At the DD-RSH-CAM level, $\mathrm{Co_{i}}$ in HfZrO$_4$ (HZO) [P2$_1$] (an ordered alloy) (remark: a lower state may be missing; less sure for a partly filled d or f shell; this method missed its lab check) shows a (3+/2+) defect level above the top of the valence band of 1.25 eV, a (3+/2+) defect level below the bottom of the conduction band of 5.47 eV, a (2+/+) defect level above the top of the valence band of 4.43 eV, a (2+/+) defect level below the bottom of the conduction band of 2.29 eV, a (-/2-) defect level above the top of the valence band of 6.01 eV and a (-/2-) defect level below the bottom of the conduction band of 0.71 eV.

According to r2SCAN on r2SCAN+rVV10 geometries, a surface Ir atom (bonded to 9 Ir, and to N of the adsorbate; 0.2 Å above the adsorbate-free surface's top heavy atom) beside reacted Co(CO)3(NO) (split into C2CoNO3 (on Ir) and CO (on Ir)) on adsorbate-free Ir(111) (coverage 0.98 per nm²) (remark: other products may be lower) has a Bader charge on Ir in the ground state of 0.10 e and a Bader atomic charge q(Ir) in the core-hole final state, hole charge counted of -0.05 e.

At the DFT (PBEsol) level, polar orthorhombic (Pca21) ZrO2 with Sc on 12.5% of the cation sites and Mo on 6.25% of the cation sites (stress-free, one quasi-random Zr26Sc4Mo2O64 cell, uniform polarization reversal through the tetragonal structure) (remark: the same calculation in r2SCAN+rVV10 missed its lab check; real films switch at far lower fields) shows a forward intrinsic coercive field (maximum-slope estimate from the switching path) of 7.3 MV/cm and an intrinsic switching field from the maximum slope of the energy path, backward of 7.0 MV/cm.

At the optB88-vdW//rev-vdW-DF2 level, Si$_3$H$_8$(ads) → SiH$_3$SiHSiH$_3$(ads) + H(ads) on Mo$_3$Si(110) (Si termination, Si precoverage 8.9 nm⁻²) (1.35 nm² cell) (remark: not checked against measurements) shows a reaction energy E$_{rxn}$, non-interacting separate adsorbates of -0.90 eV.

According to r2SCAN+rVV10, reconstructed clean C54-TiSi$_2$(001) after adsorption of 3.8 F per nm² (1.57 nm² cell) (remark: a rebuilt layer, which a real surface needn't reach) has a number of back bonds broken in the simulation cell of 13.

At the RPBE//rev-vdW-DF2 level, Co(acac)3 adsorbed on Si-terminated CoSi2(111) precovered with 16.1 Si per nm² (1.49 nm² cell, acac: acetylacetonate) (remark: the same calculation in rev-vdW-DF2 missed its lab check on clean surfaces; it binds differently on the clean surface) shows an E$_{ads}$ − E$_{ads}$(clean surface), positive if weaker of -0.33 eV.

At the HSE06+D3(BJ)//r2SCAN+rVV10 level, a cluster of 6 rhenium atoms on an octahedrally coordinated (1T) PtSe$_2$ monolayer (lowest form found, unreacted with the surface) (remark: the same calculation in r2SCAN+rVV10 missed its lab check; rests on an intact structure that is metastable against reacting with the surface) shows a cluster binding energy per atom vs. separated adatoms on the surface (positive = bound) of 2.90 eV and a per-atom atomization energy of the supported cluster, to free atoms and the bare surface of 4.70 eV.

According to r2SCAN+rVV10, a Nb cluster of 6 atoms on the Si(111) surface, each top Si site bearing a single CH$_3$ (lowest form found, unreacted with the surface) (remark: this method missed its lab check; an atom lies within the surface; may include a change of the surface itself; includes the cost of raising sunken adatoms to the surface; rests on an intact structure that is metastable against reacting with the surface) has a cluster binding energy per atom vs. separated adatoms on the surface (positive = bound) of 1.05 eV and a reaction energy for cluster(N) → cluster(N−1) + isolated adatom, all adsorbed of 2.28 eV.

At the DFT (r2SCAN) level, the $\mathrm{N_{Se}}$–$\mathrm{O_{Se}}$ pair in 2H-tungsten diselenide [P6$_3$/mmc] (2H polytype, at the measured lattice, charge -1, C3v symmetry) shows an average N–W bond length over 3 bonds to the defect N of 2.019 Å, an average O–W bond length over 3 bonds to the defect O of 2.087 Å and a net integrated spin magnetization of 0 μ_B.

At the r2SCAN+rVV10 level, the reaction O-H* + SiMe3(NHSiMe3) → O-SiMe3* + SiMe3(NH2) (first ligand exchange) on hydroxylated monoclinic HfO2(-111), with 2.3 terminal OH and 2.3 bridging OH per nm² (1.31 nm² cell) (remark: other bonds change too) shows a change in the transition-state energy on including ZPE, versus separated reactants of 0.03 eV and a change in zero-point energy from the separated reactants to the separated products of 0.01 eV.

At the r2SCAN+rVV10//rev-vdW-DF2 level, the elementary step SiH$_2$F$_2$* → SiH$_2$F* + F* on the Si-terminated ZrSi$_2$(021) surface, axes c < a < b (remark: not checked against measurements) shows a reaction energy E$_{rxn}$, non-interacting separate adsorbates of -0.97 eV.

At the r2SCAN+rVV10 level, the ligand transfer O* + COF2 → O-COF* + F*, which hands F to a top Sn atom (originally bonded to 5 O) on clean SnO$_2$(110) (rutile) (1.29 nm² cell) (remark: sensitive to the slab's thickness) shows a ΔZPE_ads (before reaction) of 0.07 eV and a ΔE$_{ZPE}$ for the reaction, from isolated reactants to product of 0.06 eV.